DFT results

GGA-PBE gives a (110) thin film of indium monoarsenide (roughly 9 Å in thickness, outermost As sites occupied by Sb) an ionization energy of 4.29 eV. GGA-PBEsol predicts that the (001) surface of rock-salt PbTe [Fm-3m] (6.4 Å film) (remark: doubtful: the k-points may have missed a band edge, or a crossing of bands) has an ionization energy of 4.45 eV. When PbTe (Fm-3m) is measured, the ionisation energy is 5 eV (photoemission threshold).